Calculated properties

formula	method	remark	result
amorphous Si77H12N11 at 2.251 g/cm³	r2SCAN+rVV10	a learned potential made the glass	harmonic vibrational heat capacity per unit mass at 500 K 0.915 J/(g K); harmonic vibrational heat capacity per unit mass at 600 K 0.950 J/(g K)
La0.38Nb0.34Hf0.28O1.98 glass	r2SCAN+rVV10	a learned potential made the glass	harmonic vibrational heat capacity per unit mass at 100 K 0.158 J/(g K); harmonic vibrational heat capacity per unit mass at 150 K 0.229 J/(g K); harmonic vibrational heat capacity per unit mass at 200 K 0.282 J/(g K); harmonic vibrational heat capacity per unit mass at 250 K 0.321 J/(g K); harmonic vibrational heat capacity per unit mass at 300 K 0.349 J/(g K); harmonic vibrational heat capacity per unit mass at 400 K 0.384 J/(g K)
amorphous Hf82Lu18 oxynitride with 50% N	r2SCAN+rVV10	a learned potential made the glass	harmonic vibrational heat capacity per unit mass at 100 K 0.109 J/(g K); harmonic vibrational heat capacity per unit mass at 150 K 0.155 J/(g K); harmonic vibrational heat capacity per unit mass at 200 K 0.192 J/(g K); harmonic vibrational heat capacity per unit mass at 250 K 0.220 J/(g K); harmonic vibrational heat capacity per unit mass at 300 K 0.240 J/(g K); harmonic vibrational heat capacity per unit mass at 400 K 0.266 J/(g K)
Ge50S39Si11 glass	r2SCAN+rVV10	a learned potential made the glass	harmonic vibrational heat capacity per unit mass at 100 K 0.256 J/(g K); harmonic vibrational heat capacity per unit mass at 150 K 0.334 J/(g K); harmonic vibrational heat capacity per unit mass at 200 K 0.381 J/(g K); harmonic vibrational heat capacity per unit mass at 250 K 0.410 J/(g K); harmonic vibrational heat capacity per unit mass at 300 K 0.428 J/(g K); harmonic vibrational heat capacity per unit mass at 400 K 0.449 J/(g K)
Hf0.58Mg0.42O1.58 glass	r2SCAN+rVV10	a learned potential made the glass	harmonic vibrational heat capacity per unit mass at 500 K 0.413 J/(g K); harmonic vibrational heat capacity per unit mass at 600 K 0.427 J/(g K)
Al0.61La0.25Ti0.14O1.57 glass	r2SCAN+rVV10	a learned potential made the glass	harmonic vibrational heat capacity per unit mass at 100 K 0.203 J/(g K); harmonic vibrational heat capacity per unit mass at 150 K 0.317 J/(g K); harmonic vibrational heat capacity per unit mass at 200 K 0.410 J/(g K); harmonic vibrational heat capacity per unit mass at 250 K 0.485 J/(g K); harmonic vibrational heat capacity per unit mass at 300 K 0.542 J/(g K); harmonic vibrational heat capacity per unit mass at 400 K 0.619 J/(g K)
As29Ge16Si13Te42 glass	r2SCAN+rVV10	a learned potential made the glass	harmonic vibrational heat capacity per unit mass at 500 K 0.269 J/(g K); harmonic vibrational heat capacity per unit mass at 600 K 0.271 J/(g K)
N26Ti62Zn12 glass	r²SCAN	a learned potential made the glass; some cells are partly ordered	harmonic vibrational heat capacity per unit mass at 100 K 0.233 J/(g K); harmonic vibrational heat capacity per unit mass at 150 K 0.344 J/(g K); harmonic vibrational heat capacity per unit mass at 200 K 0.418 J/(g K); harmonic vibrational heat capacity per unit mass at 250 K 0.467 J/(g K); harmonic vibrational heat capacity per unit mass at 300 K 0.501 J/(g K); harmonic vibrational heat capacity per unit mass at 400 K 0.541 J/(g K)
glassy Ni61Si33Ta6	r²SCAN	a learned potential made the glass; some cells are partly ordered	harmonic vibrational heat capacity per unit mass at 100 K 0.214 J/(g K); harmonic vibrational heat capacity per unit mass at 150 K 0.300 J/(g K); harmonic vibrational heat capacity per unit mass at 200 K 0.349 J/(g K); harmonic vibrational heat capacity per unit mass at 250 K 0.379 J/(g K); harmonic vibrational heat capacity per unit mass at 300 K 0.397 J/(g K); harmonic vibrational heat capacity per unit mass at 400 K 0.417 J/(g K)
amorphous La59Hf41 oxynitride with 28% N	r2SCAN+rVV10	a learned potential made the glass	harmonic vibrational heat capacity per unit mass at 500 K 0.322 J/(g K); harmonic vibrational heat capacity per unit mass at 600 K 0.330 J/(g K)
As43Se25Te32 glass	r2SCAN+rVV10	a learned potential made the glass	harmonic vibrational heat capacity per unit mass at 100 K 0.200 J/(g K); harmonic vibrational heat capacity per unit mass at 150 K 0.232 J/(g K); harmonic vibrational heat capacity per unit mass at 200 K 0.246 J/(g K); harmonic vibrational heat capacity per unit mass at 250 K 0.254 J/(g K); harmonic vibrational heat capacity per unit mass at 300 K 0.258 J/(g K); harmonic vibrational heat capacity per unit mass at 400 K 0.263 J/(g K)
As17Ge12Sb27Se44 glass	r2SCAN+rVV10	a learned potential made the glass	harmonic vibrational heat capacity per unit mass at 500 K 0.276 J/(g K); harmonic vibrational heat capacity per unit mass at 600 K 0.277 J/(g K)
Si0.68Al0.26B0.06OxNy glass (N/(N+O) = 0.45)	r2SCAN+rVV10	a learned potential made the glass	harmonic vibrational heat capacity per unit mass at 100 K 0.209 J/(g K); harmonic vibrational heat capacity per unit mass at 150 K 0.367 J/(g K); harmonic vibrational heat capacity per unit mass at 200 K 0.508 J/(g K); harmonic vibrational heat capacity per unit mass at 250 K 0.629 J/(g K); harmonic vibrational heat capacity per unit mass at 300 K 0.731 J/(g K); harmonic vibrational heat capacity per unit mass at 400 K 0.884 J/(g K)
Ge0.25Sb0.25Se0.5 glass	r2SCAN+rVV10	a learned potential made the glass	harmonic vibrational heat capacity per unit mass at 100 K 0.207 J/(g K); harmonic vibrational heat capacity per unit mass at 150 K 0.242 J/(g K); harmonic vibrational heat capacity per unit mass at 200 K 0.258 J/(g K); harmonic vibrational heat capacity per unit mass at 250 K 0.266 J/(g K); harmonic vibrational heat capacity per unit mass at 300 K 0.271 J/(g K); harmonic vibrational heat capacity per unit mass at 400 K 0.276 J/(g K)
amorphous Si32Ge29Se39	r2SCAN+rVV10	a learned potential made the glass	harmonic vibrational heat capacity per unit mass at 100 K 0.227 J/(g K); harmonic vibrational heat capacity per unit mass at 150 K 0.291 J/(g K); harmonic vibrational heat capacity per unit mass at 200 K 0.329 J/(g K); harmonic vibrational heat capacity per unit mass at 250 K 0.353 J/(g K); harmonic vibrational heat capacity per unit mass at 300 K 0.368 J/(g K); harmonic vibrational heat capacity per unit mass at 400 K 0.385 J/(g K)
Si0.88P0.12O2.06 glass	r2SCAN+rVV10	a learned potential made the glass	harmonic vibrational heat capacity per unit mass at 500 K 0.966 J/(g K); harmonic vibrational heat capacity per unit mass at 600 K 1.03 J/(g K)